First-principles data

At the DFT-r2SCAN level, monoclinic MgZn(TeO3)2 (C2/c) shows an effective hole mass 9° away from the [10−1] direction of 1.2 m_0, an effective hole mass 13° away from the [101] direction of 3.5 m_0 and a m*h,b of 4.4 m_0.
According to DFT-r2SCAN, monoclinic AgCrHfS4 (P2/m) has an effective hole mass 12° away from the [101] direction of 0.27 m_0, an effective hole mass 10° away from the [10−1] direction of 0.83 m_0 and a m*h,b of 1.6 m_0.
At the r2SCAN+rVV10 level, triclinic C16H14O5 (P-1) shows an effective hole mass 21° away from the [1−10] direction of 3.0 m_0, an effective hole mass 20° away from the [110] direction of 9.3 m_0 and a hole effective mass at 7° from the normal to the ab plane of 31 m_0.
At the DFT-r2SCAN level, hexagonal BaZnBe2O4 (P-62c) shows a hole effective mass mh* in the (001) plane of 1.4 m_0 and a c-axis hole effective mass of 1.8 m_0.
At the r2SCAN+rVV10 level, monoclinic In2Se5 (C2/m) shows a m*h,b of 0.69 m_0, a hole effective mass at 5° from the normal to the ab plane of 1.4 m_0 and a hole effective mass at 5° from the a axis of 2.6 m_0.
According to r2SCAN+rVV10, monoclinic Rb2SnTeS2 (C2/m) has a m*h,b of 0.80 m_0, an effective hole mass 8° away from the [10−1] direction of 1.5 m_0 and an effective hole mass 14° away from the [101] direction of 3.2 m_0.
At the DFT-r2SCAN level, thortveitite-type Yb2Si2O7 shows a hole effective mass at 18° from the a axis of 21 m_0, a hole effective mass at 18° from the normal to the ab plane of 33 m_0 and a m*h,b of 34 m_0.
At the r2SCAN+U level, orthorhombic Mn2O(PO4)2 (Pnma) shows a m*h,b of 4.1 m_0 and a c-axis hole effective mass of 26 m_0.
At the DFT-r2SCAN level, SnGe2Si (I-42d) shows a hole effective mass mh* in the (001) plane of 0.27 m_0 and a c-axis hole effective mass of 0.25 m_0.
According to DFT-r2SCAN, Na2Al2Se3 (C2/m) has a hole effective mass at 3° from the normal to the ab plane of 0.30 m_0, a hole effective mass at 3° from the a axis of 3.3 m_0 and a m*h,b of 3.4 m_0.
According to r2SCAN+rVV10, K2PuCl6 (P-1) has a hole effective mass at 19° from the normal to the ab plane of 3.2 m_0 and a hole effective mass at 2° from the a axis of 12 m_0.
According to DFT-r2SCAN, tetragonal AlAsO4 (I41md) has a hole effective mass mh* in the (001) plane of 1.3 m_0 and a c-axis hole effective mass of 2.0 m_0.